Q: What does RPBE on rescaled r2SCAN geometries (VASP) give for selenium replacing aluminum at the intrinsic stacking fault on the (111) plane in Al (aluminum) (space group Fm-3m) (remark: not checked against measurements; a lower structure may be missing)?
A: The E$_{seg}$ at the site nearest the fault plane, negative for binding is -0.133 eV.